Computed values

| Crystal | System | Functional | Remark | Result |
|---|---|---|---|---|
| polar orthorhombic (Pca21) ZrO2 with Ca on 3.12% of the cation sites and compensating vacancies on 1.56% of the O sites | (001) film at 0% biaxial strain, one quasi-random Zr31CaO63 cell | r2SCAN+rVV10 | - | ECN of Ca 6.0; average bond length of Ca 2.301 Å; ECN of Zr 6.7; average bond length of Zr 2.143 Å; ECN of O 3.4; average bond length of O 2.144 Å |
| Ca-doped, O-deficient tetragonal HfO2 (P42/nmc) with Ca on 3.12% of cation sites and compensating vacancies on 1.56% of O sites | clamped to the polar phase's (001) plane at 0% biaxial strain, in its own lowest orientation, one quasi-random Hf31CaO63 cell | r2SCAN+rVV10 | - | ECN of Ca 6.5; average bond length of Ca 2.327 Å; ECN of Hf 6.4; average bond length of Hf 2.127 Å; ECN of O 3.2; average bond length of O 2.130 Å |
| Ca,Mo-codoped polar orthorhombic ZrO2 (Pca2₁) with 3.12% Ca and 3.12% Mo on the cation sites | stress-free, one quasi-random Zr30CaMoO64 cell | r2SCAN+rVV10 | - | ECN of Ca 6.8; average bond length of Ca 2.302 Å; ECN of Zr 6.7; average bond length of Zr 2.143 Å; ECN of Mo 5.9; average bond length of Mo 1.955 Å |
| (Ca, F) co-doped anatase TiO2 (1 Ca_Ti + 2 F_O in 8 f.u.) | lowest arrangement found, stress-free, space group P-42m | r2SCAN+rVV10 | not checked against measurements | ECoN(Ca) 6; largest Ca displacement magnitude u_max from ideal positions 0.00 Å; largest O displacement magnitude u_max from ideal positions 0.55 Å; largest F displacement magnitude u_max from ideal positions 0.74 Å |